SrRuO3 [I4/mcm] was studied in DFT (r2SCAN), where its nearest neighbours (Ru–O) equals 1.98 Å and its nearest neighbours (Sr–O) equals 2.56 Å.
CaV4O6 [#63] was studied in DFT (r2SCAN), where its nearest neighbours (V–O) equals 1.92 Å and its nearest neighbours (Ca–O) equals 2.30 Å.
Within DFT (r2SCAN), LaNiO3 [Pnma] is found to have a nearest neighbours (Ni–O) of 1.94 Å and a nearest neighbours (La–O) of 2.42 Å.
Within r2SCAN+rVV10, AuZrF6 [#2] is found to have a nearest neighbours (Zr–F) of 1.97 Å and a nearest neighbours (Au–F) of 2.12 Å.
Within r2SCAN+rVV10, YInTeSe [#160] is found to have a nearest neighbours (Y–Se) of 2.84 Å, a nearest neighbours (Y–Te) of 3.12 Å and a nearest neighbours (In–Te) of 3.25 Å.
Within DFT (r2SCAN), SrBi2O6 [#162] is found to have a nearest neighbours (Bi–O) of 2.11 Å and a nearest neighbours (Sr–O) of 2.56 Å.
Within r2SCAN+rVV10, stannite Cu2CdGeTe4 is found to have a nearest neighbours (Cu–Te) of 2.56 Å, a nearest neighbours (Ge–Te) of 2.63 Å and a nearest neighbours (Cd–Te) of 2.82 Å.
Within DFT (r2SCAN), Ba2InNbO6 [Fm-3m] is found to have a nearest neighbours (Nb–O) of 1.99 Å, a nearest neighbours (In–O) of 2.16 Å and a nearest neighbours (Ba–O) of 2.94 Å.
Within r2SCAN+rVV10, CuF3 [#12] is found to have a nearest neighbours (Cu–F) of 1.89 Å.
Within r2SCAN+rVV10, Te2SO7 [Pmn21] is found to have a nearest neighbours (S–O) of 1.46 Å and a nearest neighbours (Te–O) of 1.90 Å.
Ti2VO6 [#136] was studied in r2SCAN+U, where its nearest neighbours (V–O) equals 1.91 Å and its nearest neighbours (Ti–O) equals 1.93 Å.
Cs2HgHfCl6 [#166] was studied in r2SCAN+rVV10, where its nearest neighbours (Hf–Cl) equals 2.45 Å, its nearest neighbours (Hg–Cl) equals 3.57 Å and its nearest neighbours (Cs–Cl) equals 3.60 Å.
ScH2Br [#166] was studied in r2SCAN+rVV10, where its nearest neighbours (Sc–H) equals 2.02 Å and its nearest neighbours (Sc–Br) equals 2.74 Å.
Within r2SCAN+rVV10, wurtzite CdSe [#186] is found to have a nearest neighbours (Cd–Se) of 2.64 Å.
Within r2SCAN+rVV10, Ta3TeIBr6 [P3m1] is found to have a nearest neighbours (Ta–Br) of 2.55 Å, a nearest neighbours (Ta–Te) of 2.71 Å and a nearest neighbours (Ta–I) of 2.99 Å.
Zr3TiN4 [#166] was studied in DFT (r2SCAN), where its nearest neighbours (Ti–N) equals 2.19 Å and its nearest neighbours (Zr–N) equals 2.27 Å.